Computed values

[DFT-PBEsol] rutile-type TiO2 with 4 substitutional F on the O sublattice and 1 vacancy on the Ti sublattice per 16-formula-unit cell, lowest in energy of the arrangements tried, cell shape and volume relaxed, space group P1 (remark: not checked against measurements): lowest zone-center optical phonon frequency of the 47-atom cell without LO-TO splitting = 53 cm-1, ω_max(Γ) (optical modes, 47-atom cell, no LO-TO splitting) = 848 cm-1
[DFT-PBEsol] perovskite-type BaTiO3 in which calcium replaces 1 of the barium atoms in 8 formula units, stress-free, space group Cm (remark: not checked against measurements; functionals give different space groups): lowest zone-center optical phonon frequency of the 40-atom cell without LO-TO splitting = 78 cm-1, ω_max(Γ) (optical modes, 40-atom cell, no LO-TO splitting) = 781 cm-1
[DFT-PBEsol] anatase-phase TiO2 in which germanium replaces 3 of the titanium atoms in 8 formula units, one special quasirandom structure, stress-free, space group P2 (remark: not checked against measurements): lowest zone-center optical phonon frequency of the 24-atom cell without LO-TO splitting = 72 cm-1, ω_max(Γ) (optical modes, 24-atom cell, no LO-TO splitting) = 805 cm-1
[DFT-PBEsol] Al/Ta co-substituted rutile TiO2 (1 Al and 1 Ta per 8 f.u., each replacing one Ti), most stable structure found, monoclinic Cm, (110) film epitaxially constrained to IrO2 (remark: not checked against measurements; for one orientation of the dopants): lowest zone-center optical phonon frequency of the 24-atom cell without LO-TO splitting = 21 cm-1, ω_max(Γ) (optical modes, 24-atom cell, no LO-TO splitting) = 855 cm-1
[DFT-PBEsol] perovskite SrHfO3 with 1 Nb for Hf and 1 N for O in 8 formula units, lowest arrangement found, stress-free, space group P1 (remark: not checked against measurements): lowest zone-center optical phonon frequency of the 40-atom cell without LO-TO splitting = 67 cm-1, ω_max(Γ) (optical modes, 40-atom cell, no LO-TO splitting) = 891 cm-1
[DFT-PBEsol] perovskite-type SrTiO3 in which barium replaces 7 of the strontium atoms in 8 formula units, SQS, no configurational averaging, zero stress, space group: R3m (remark: not checked against measurements): lowest zone-center optical phonon frequency of the 40-atom cell without LO-TO splitting = 97 cm-1, ω_max(Γ) (optical modes, 40-atom cell, no LO-TO splitting) = 775 cm-1
[DFT-PBEsol] perovskite-type SrTiO3 in which calcium replaces 5 of the strontium atoms in 8 formula units, one quasi-random cell, stress-free, space group Pm (remark: not checked against measurements): lowest zone-center optical phonon frequency of the 40-atom cell without LO-TO splitting = 70 cm-1, ω_max(Γ) (optical modes, 40-atom cell, no LO-TO splitting) = 809 cm-1
[DFT-PBEsol] anatase SnO2, stress-free, space group I41/amd (remark: not checked against measurements): lowest zone-center optical phonon frequency of the 24-atom cell without LO-TO splitting = 51 cm-1, ω_max(Γ) (optical modes, 24-atom cell, no LO-TO splitting) = 723 cm-1
[DFT-PBEsol] Al-doped anatase TiO2 with 2 Al substituting for Ti and 1 oxygen vacancy per 12 formula units, minimum-energy configuration among those examined, no residual stress, sp. gr. C2/m (remark: not checked against measurements): lowest zone-center optical phonon frequency of the 35-atom cell without LO-TO splitting = 85 cm-1, ω_max(Γ) (optical modes, 35-atom cell, no LO-TO splitting) = 923 cm-1
[DFT-PBEsol] superlattice of alternating (111) layers of perovskite SrTiO3 and BaZrO3, stacking: 3/1 cation planes, applied stress: none, space group: P1 (remark: not checked against measurements; its symmetry isn't settled): lowest zone-center optical phonon frequency of the 40-atom cell without LO-TO splitting = 28 cm-1, ω_max(Γ) (optical modes, 40-atom cell, no LO-TO splitting) = 818 cm-1
[DFT-PBEsol] perovskite phase of CaTiO3, (001) epitaxial film at a biaxial misfit strain of +1%, P1 phase (remark: not checked against measurements): lowest zone-center optical phonon frequency of the 20-atom cell without LO-TO splitting = 80 cm-1, ω_max(Γ) (optical modes, 20-atom cell, no LO-TO splitting) = 789 cm-1
[DFT-PBEsol] perovskite phase of SrTiO3, (111) film coherently strained to BaSnO3, space group Cc (remark: not checked against measurements): lowest zone-center optical phonon frequency of the 20-atom cell without LO-TO splitting = 62 cm-1, ω_max(Γ) (optical modes, 20-atom cell, no LO-TO splitting) = 772 cm-1
[DFT-PBEsol] perovskite SrTiO3:La,Ga (1 La_Sr + 1 Ga_Ti per 8 f.u.), one special quasirandom structure, stress-free, space group P1 (remark: not checked against measurements): lowest zone-center optical phonon frequency of the 40-atom cell without LO-TO splitting = 32 cm-1, ω_max(Γ) (optical modes, 40-atom cell, no LO-TO splitting) = 810 cm-1
[DFT-PBEsol] rutile TiO2, (111) film strained 25% of the way to the lattice of MoO2, space group C2/c (remark: not checked against measurements): lowest zone-center optical phonon frequency of the 24-atom cell without LO-TO splitting = 34 cm-1, ω_max(Γ) (optical modes, 24-atom cell, no LO-TO splitting) = 787 cm-1
[DFT-PBEsol] rutile-type TiO2 with 2 substitutional Al on the Ti sublattice and 1 vacancy on the O sublattice per 16-formula-unit cell, lowest-energy configuration found, (110) film coherently strained to SnO2, space group P1 (remark: not checked against measurements; the rutile cell can't hold a distortion that may lower it; for one orientation of the dopants): lowest zone-center optical phonon frequency of the 47-atom cell without LO-TO splitting = 42 cm-1, ω_max(Γ) (optical modes, 47-atom cell, no LO-TO splitting) = 871 cm-1
[DFT-PBEsol] superlattice of alternating (111) layers of perovskite SrTiO3 and SrHfO3, layers alternately 3 and 1 cation planes thick, unstressed cell, SG P-1 (remark: not checked against measurements): lowest zone-center optical phonon frequency of the 40-atom cell without LO-TO splitting = 40 cm-1, ω_max(Γ) (optical modes, 40-atom cell, no LO-TO splitting) = 840 cm-1